First-principles data

r2SCAN run on cubic Laves phase NdIr2 finished: spectral position of the reflectivity minimum = 480 nm, reflectance R(λ_dip) = 56 %